Computed values

r²SCAN predicts that GdRh (space group Pm-3m) (at 4 GPa) (remark: doubtful) has a density of states within about 0.2 eV of the Fermi energy of 0.449 states/eV per atom and a mean Fermi speed of 4.727 10⁵ m/s.

AM05 predicts that manganese disulfide (space group No. 58) (uniaxial strain ε = +0.75% along [100]) has a density of states within about 0.2 eV of the Fermi energy of 0.280 states/eV per atom, a largest local magnetic moment (spin contribution) of 1.086 μ_B, an E(ε) − E(0) of 0.536 meV per atom and a uniaxial normal stress (compression negative) of 1.906 GPa. Measurements on unstrained MnS2 (Pa-3) find an ordered moment of 5 μB (for Mn, 4.2 K).

GGA-PBE gives Fe2PtNi5 (space group P4/mmm) a density of states within about 0.2 eV of the Fermi energy of 0.803 states/eV per atom, a spin polarisation of the electronic states near the Fermi level of -61.78 % and a largest local magnetic moment (spin contribution) of 2.917 μ_B.

GGA-PBE gives Ge7Pb (space group No. 156) (uniaxial strain ε = +3.6% along [1-100]) a density of states within about 0.2 eV of the Fermi energy of 0.148 states/eV per atom and a uniaxial normal stress (compression negative) of 2.837 GPa.